DFT results

When Bi_2 cluster on bare TaN(100) with a distorted cubic structure of the substrate (lowest form found, unreacted with the surface) is calculated with RPBE (remark: the same calculation in r2SCAN+rVV10 missed its lab check; a soft, vacancy-free slab, unlike the real crystal), the E_b = [n E_adatom/slab − E_cluster/slab − (n − 1) E_slab]/n is 0.32 eV, the dissociation energy for loss of one atom as an isolated adatom is 0.65 eV and the average binding energy per atom of the supported cluster, free-atom reference (positive = bound) is 2.39 eV.
We ran GGA-PBEsol on a 2-atom Rh cluster on bare ZrN(100) (lowest form found, unreacted with the surface) (remark: the same calculation in r2SCAN+rVV10 missed its lab check) and found that its E_b = [n E_adatom/slab − E_cluster/slab − (n − 1) E_slab]/n is 0.32 eV, its dissociation energy for loss of one atom as an isolated adatom is 0.65 eV, its E_f/atom, referenced to the bulk metal is 1.12 eV and its average binding energy per atom of the supported cluster, free-atom reference (positive = bound) is 5.56 eV.
We ran RPBE on a 2-atom Mo cluster on bare C54-TiSi2(001) (lowest form found, unreacted with the surface) (remark: the same calculation in r2SCAN+rVV10 missed its lab check; rests on an intact structure that is metastable against reacting with the surface; the thin slab distorts; the surface is metastable, as it has a lower form) and found that its E_b = [n E_adatom/slab − E_cluster/slab − (n − 1) E_slab]/n is 0.35 eV, its dissociation energy for loss of one atom as an isolated adatom is 0.71 eV, its E_f/atom, referenced to the bulk metal is 1.49 eV and its average binding energy per atom of the supported cluster, free-atom reference (positive = bound) is 4.16 eV.
We ran RPBE on Ru_2 on W(110)-(2×1)-O (0.5 ML, threefold hollow sites) (lowest form found, including any reaction with the surface) (remark: the same calculation in r2SCAN+rVV10 missed its lab check; it reacts with the surface, and a lower structure may well be missing) and found that its E_b = [n E_adatom/slab − E_cluster/slab − (n − 1) E_slab]/n is 0.37 eV, its E_f/atom, referenced to the bulk metal is 1.18 eV and its average binding energy per atom of the supported cluster, free-atom reference (positive = bound) is 4.80 eV.
When Ir_4/h-BN monolayer (lowest form found, unreacted with the surface) is calculated with GGA-PBEsol (remark: the same calculation in r2SCAN+rVV10 missed its lab check), the E_b = [n E_adatom/slab − E_cluster/slab − (n − 1) E_slab]/n is 2.97 eV, the dissociation energy for loss of one atom as an isolated adatom is 4.55 eV, the E_f/atom, referenced to the bulk metal is 3.78 eV, the average binding energy per atom of the supported cluster, free-atom reference (positive = bound) is 4.60 eV and the dissociation energy into adsorbed 2-atom and 2-atom clusters is 5.32 eV.
We ran GGA-PBEsol on a 3-atom Rh cluster on bare bixbyite In2O3(111) (lowest form found, including any reaction with the surface) (remark: the same calculation in r2SCAN+rVV10 missed its lab check; it reacts with the surface, and a lower structure may well be missing) and found that its E_b = [n E_adatom/slab − E_cluster/slab − (n − 1) E_slab]/n is 0.97 eV, its E_f/atom, referenced to the bulk metal is 1.96 eV and its average binding energy per atom of the supported cluster, free-atom reference (positive = bound) is 4.72 eV.
When Mn_4/ML-WSe₂ (ML = monolayer) (lowest form found, unreacted with the surface) is calculated with GGA-PBEsol (remark: the same calculation in r2SCAN+rVV10 missed its lab check), the E_b = [n E_adatom/slab − E_cluster/slab − (n − 1) E_slab]/n is 1.14 eV, the dissociation energy for loss of one atom as an isolated adatom is 1.73 eV, the average binding energy per atom of the supported cluster, free-atom reference (positive = bound) is 1.93 eV and the dissociation energy into adsorbed 2-atom and 2-atom clusters is 2.65 eV.
When a 5-atom gold nucleus on the clean monoclinic HfO₂(1̄11) surface (lowest form found, unreacted with the surface) is calculated with GGA-PBEsol (remark: the same calculation in r2SCAN+rVV10 missed its lab check; rests on an intact structure that is metastable against reacting with the surface), the E_b = [n E_adatom/slab − E_cluster/slab − (n − 1) E_slab]/n is 1.28 eV, the dissociation energy for loss of one atom as an isolated adatom is 1.09 eV, the E_f/atom, referenced to the bulk metal is 1.21 eV, the average binding energy per atom of the supported cluster, free-atom reference (positive = bound) is 2.52 eV and the dissociation energy into adsorbed 3-atom and 2-atom clusters is 0.95 eV.